Simulation summary

PBE+D3(BJ) gives a 2D slab of rhombohedral scandium telluride Sc2Te3 (R-3m) (layer count 3) an ionization potential (IP) of 5.13 eV.
GGA-PBEsol predicts that rhombohedral scandium aluminum gallium oxide Sc2AlGaO6 (R3) has an enthalpy of mixing ΔH_mix from the R32 end members ScAlO3 and ScGaO3 of -2.314 meV per atom.
HSE06@PBE gives a 2D slab of CdI2-type HfS2 (layer count 3) a calculated min. direct gap of 2.940 eV.
GGA-PBE gives In substituting for Sn in ZnSnO3 (R3c) (1 in 8) (remark: doubtful: the moment doesn't fit the electron count, so bands are partly filled on this k-mesh) a total spin magnetic moment of the cell of 0.677 Bohr magnetons and a largest on-site spin moment of 0.057 Bohr magnetons.
optB86b-vdW gives a 2D slab of rhombohedral BiSbTe3 (R3m) (layer count 3) (remark: doubtful) an ionization potential (IP) of 4.85 eV.
r²SCAN gives the (100) surface of Sr2Pt2Cd (Immm) (4.5 Å film) (remark: doubtful) a density of states N(E) averaged over approximately EF ± 0.2 eV of 0.278 states/eV per atom.
GGA-PBE predicts that a V_N[0] center in rhombohedral AgNO3 (R3c) (calculated in a cell of 40 atoms) has a largest on-site spin moment of 0.293 Bohr magnetons.
HSE06@PBE predicts that a V_Ge[0] center (site 2 of 2) in monoclinic Ge3SiO8 (C2) (calculated in a cell of 24 atoms) (remark: doubtful) has a calculated width of the largest electronic gap close to EF of 2.396 eV.
SevenNet-l3i5 (machine-learned potential) gives MgCdZn2O4 (Pm) a formation energy of -1.61 eV per atom.
GGA-PBEsol gives orthorhombic Ag2CuSn intermetallic (Pmn21) a formation energy of 0.01 eV per atom.
MACE-MPA-0+D3(BJ) (machine-learned potential) predicts that trigonal copper indium aluminum oxide Cu2InAlO4 (P-3m1) (remark: without LO-TO splitting) has a highest phonon wavenumber at q = 0 (without LO–TO splitting) of 732 1/cm.
HSE predicts that a 2D slab of monoclinic ZrTiP2Cl2 (Pm) (1-layer) has a calculated min. direct gap of 2.492 eV.
GGA-PBEsol predicts that Hg substituting for Ga (site 1 of 2) in Ga2Al4PAs5 (P3m1) (25% Hg) has a unit-cell edge length a of 3.977 angstrom, a lattice parameter c of 19.93 angstrom, a ⟨dNN⟩ (dopant site, 4-fold coordination) of 2.622 angstrom and a relative variation of the volume per atom of 1.474 %.
SCAN gives WMoSeTe3 (Imm2) a hole eff. mass (directional harmonic avg.) of 0.558 m₀.
r²SCAN predicts that monoclinic Al4B2O (Cm) has a mean nearest-neighbour distance of B of 1.905 angstrom and a mean nearest-neighbour distance of Al of 1.913 angstrom.
HSE06+D3(BJ)-ATM predicts that a film with its surfaces parallel to the (11-20) planes of magnesium zinc selenide MgZnSe2 (t_film ≈ 8 Å, surface ∥ parent {110}_cubic) has an ionization potential (IP) of 6.61 eV.
CHGNet 0.3.0+D3(BJ) (machine-learned potential) gives a 2D slab of CdI2-type HfSe2 (layer count 5) a cleaving energy of 0.46 J m-2.
GGA-PBEsol gives orthorhombic niobium titanium oxide NbTiO4 (Cmmm) a density of states N(E) averaged over approximately EF ± 0.2 eV of 0.573 states/eV per atom.
MACE-MPA-0+D3(BJ) (machine-learned potential) gives orthorhombic LaYO2I2 (Imma) a K0 of 32 GPa.
vdW-DF-cx predicts that a 2D slab of 2H-MoTe2 (P63/mmc) (layer count 2) (remark: doubtful) has a hole eff. mass (directional harmonic avg.) of 4.342 m₀.
GGA-PBE gives K2NiF4-type Sr2MoO4 a mean atomic volume of 14.3 A^3/atom.
GGA-PBEsol gives the (010) facet of orthorhombic Pb3HgSeTe3 (Amm2) (18.2 Å thick film) an ionization potential (IP) of 4.61 eV.
GGA-PBEsol gives the (11-20) facet of trigonal CoNiAl intermetallic (P3m1) (6.5 Å thick film) a density of states N(E) averaged over approximately EF ± 0.2 eV of 1.107 states/eV per atom, a spin polarization near the Fermi level of -39.54 % and a largest on-site spin moment of 1.474 Bohr magnetons.
HSE06@PBE gives the (11-20) facet of rhombohedral mercury zinc sulfide HgZnS2 (R3m) (5.9 Å thick film) a calculated VBM–CBM gap of 2.54 eV.
GGA-PBE predicts that rhombohedral Li2Ag intermetallic (R3m) has a formation energy of -0.11 eV per atom.
r²SCAN predicts that a vanadium-for-titanium substitution in tetragonal TiAu2 intermetallic (I4/mmm) (1 out of 9) (remark: doubtful: it includes the strain energy of another functional's geometry) has a substitution energy of 1.03 eV.
BLYP gives Ru2CoPtAl4 (P4/mmm) a density of states N(E) averaged over approximately EF ± 0.2 eV of 0.390 states/eV per atom.
GGA-PBEsol predicts that monoclinic zirconium molybdenum tungsten nitride Zr2MoW3N6 (Cm) has a density of states N(E) averaged over approximately EF ± 0.4 eV of 0.293 states/eV per atom and an enthalpy of mixing ΔH_mix from the Cmc21 end members ZrMo2N3 and ZrW2N3 of -2.448 meV per atom.
r²SCAN gives the (0001) facet of rhombohedral aluminum sulfide Al2S3 (R-3c) (5.4 Å thick film) a CBM depth below vacuum of 3.80 eV.
GGA-PBEsol gives the (11-20) surface of layered LiTiO2 (R-3m) (5.8 Å film) a density of states N(E) averaged over approximately EF ± 0.2 eV of 0.351 states/eV per atom.
GGA-PBEsol predicts that the (100) facet of orthorhombic SbVTe4 (Pmn21) (7.2 Å thick film) has an average nearest-neighbor distance of 2.614 angstrom, a geometric slab thickness excluding atomic radii of 8.687 angstrom and a shortest nearest-neighbor distance of 2.423 angstrom.
r²SCAN predicts that the (110) facet of B2 CoTi (4.2 Å thick film) (remark: doubtful) has a work function of 4.17 eV.